LaPb₃(111) [Pm-3m]/InGaO₃(0001) [P6₃/mmc] stack
functional: r²SCAN+rVV10 with HSE06 band edges
remark: this method failed a lab check: a barrier's change between two metals on one substrate
electron barrier: -0.57 eV
hole barrier: 3.87 eV